Calculated properties

Within PBE, ordered PdGe0.5Si0.5 (space group Pmc21, orthorhombic) is found to have a density of states within about 0.4 eV of the Fermi level of 0.279 states/eV per atom. Within PBEsol, KGeSb (space group P63mc, hexagonal) is found to have a formation energy of -0.25 eV per atom. CsRbBr2 (space group P4/mmm) (1 + 1 superlattice) was studied in PET-MAD-S 1.6+D3(BJ) (machine-learned potential), where its volume equals 36.7 Å³ per atom. Within HSE06, a nanosheet of InSe is found to have a calculated band gap of 2.44 eV. Within r2SCAN+rVV10, TiSnSe4 (space group I-4, tetragonal) (remark: doubtful: it includes the strain energy of another functional's geometry) is found to have a formation energy of -0.67 eV per atom. Within PET-MAD-S 1.6 (machine-learned potential), PtIrMo6 (space group P-4m2, tetragonal) (superlattice period 2 + 2) is found to have a bulk modulus of 214 GPa. Sc2TaNbRu2Fe2 (space group P4mm) (1 + 1 superlattice) was studied in SevenNet-l3i5 (machine-learned potential), where its elastic constant C44 equals 41.60 GPa. Within GW (G₀W₀@PBEsol), W4S4Se3Te (space group Pm) is found to have a calculated band gap of 1.22 eV.